## CsNaZnCl4 (P2_1/m)
r2SCAN+rVV10 results
energy separation between the two highest valence bands: 0.11 eV

## TiMo2GaC2 (P6_3/mmc)
r²SCAN results
ε_2 at 0.5 eV excluding the intraband (Drude) term: 65
ε_2 at 0.75 eV excluding the intraband (Drude) term: 23
ε_2 at 1 eV excluding the intraband (Drude) term: 22
ε_2 at 1.25 eV excluding the intraband (Drude) term: 29
ε_2 at 1.5 eV excluding the intraband (Drude) term: 27
ε_2 at 2 eV excluding the intraband (Drude) term: 20

## SrPtH2Cl8 (P-1)
r2SCAN+rVV10 results
effective mass of holes at 5° to the ac-plane normal: 1.5 mₑ
m* of holes at 7° from the a-axis: 6.5 mₑ
effective hole mass along a direction tilted 5° from the normal to the a–b plane: 26 mₑ

## C12H20MgN2 (P-1)
r2SCAN+rVV10 results
electron DOS mass m_de: 6.3 mₑ
N_c at 300 K: 4e+20 per cm³
gap to the next-higher conduction band: 0.07 eV
hole effective mass: 13 mₑ
valence-band density-of-states effective mass: 8.8 mₑ
effective density of states for holes at T = 300 K: 6.6e+20 per cm³

## Ca2Pt5InAl2 (P4/mbm)
r²SCAN results
density of states at the Fermi level: 0.34 per eV per atom

## Rb2MnIr3O12 (R-3m)
r²SCAN results
Mn 3d partial density of states at the Fermi level per eV per Mn atom: 0.29
Ir 5d partial density of states at the Fermi level per eV per Ir atom: 1.05
O 2p partial density of states at the Fermi level per eV per O atom: 0.39

## C19H10BrCl3O (P-1)
r2SCAN+rVV10 results
mean net atomic charge of C from Bader analysis: 0.06 e
mean net atomic charge of H from Bader analysis: 0.08 e
mean net atomic charge of O from Bader analysis: -1.18 e
mean net atomic charge of Br from Bader analysis: -0.07 e
mean net atomic charge of Cl from Bader analysis: -0.20 e

## SrScInCl6 (P-31c)
r2SCAN+rVV10 results
calculated E_g: 2.71 eV